MACE-MPA-0 (machine-learned potential) run on rhombohedral GeO6SnZn2 (space group R3, No. 146), biaxial ε_∥ = -0.8%, (0001) plane finished: volume per atom = 10.7 Å^3/atom